DFT results

- LaBa2SbO6 (R-3): HSE06@PBE calculated band gap 5.93 eV
- Zr2CN (R-3m): PBEsol density of states within about 0.2 eV of the Fermi level 0.255 states/eV per atom, mean Fermi velocity 8.240 10⁵ m/s
- Zr3Mo3Bi2 (R32): r²SCAN+SOC density of states within about 0.2 eV of the Fermi level 0.512 states/eV per atom
- BeCl2 (P-3m1), +1.6% uniaxial strain along [1-100], other dimensions held: GW (G0W0@PBE) calculated smallest direct gap 8.509 eV
- MnFe3 (P-6m2): WC (remark: doubtful) mean Fermi velocity 3.410 10⁵ m/s
- Pb2GeSe3 (P-3m1), +1.2% shear strain between [0001] and [1-100]: PBEsol energy relative to the unstrained cell 0.623 meV/atom, shear stress 0.634 GPa
- ZrTa3Si4 (Pmm2): optB88-vdW (remark: doubtful: it includes the strain energy of another functional's geometry) formation energy -0.23 eV/atom
- ordered CrSe0.5Te0.5 (P-3m1): PW91 formation energy -0.29 eV/atom
- MgAl5 (P2/m): PBE+D3 volume 16.8 Å³/atom
- h-BN (P6_3/mmc), -1% biaxial strain in the (0001) plane: LDA energy relative to the unstrained cell 6.479 meV/atom, mean in-plane stress, positive in tension -12.44 GPa
- Ge2SbGaTe5 (P3m1): r²SCAN+rVV10 formation energy -0.10 eV/atom
- Sn2CGe (R3m): PET-OMat-S (machine-learned potential) bulk modulus 62 GPa
- Ge5C3 (P-43m), on the lattice of Si5C3: PET-MAD-S 1.6 (machine-learned potential) (remark: without LO-TO splitting) highest zone-center phonon 744 cm-1
- Fe4TbLu (F-43m): PBEsol volume 14.5 Å³/atom
- NbGaO4 (I-4m2): PBEsol density 5.159 g/cm³, mean distance to the nearest neighbour 1.963 Å, lattice constant a 3.812 Å, lattice constant c 10.04 Å, mean distance from the Ga site to its 6 nearest neighbours 2.005 Å
- TiIr2NiSi4 (Pm), +2.25% shear strain between [100] and [010]: PBE mean distance to the nearest neighbour 2.354 Å, shortest distance from Ir to its first shell of neighbours 2.321 Å, longest distance from Ir to its first shell of neighbours 2.725 Å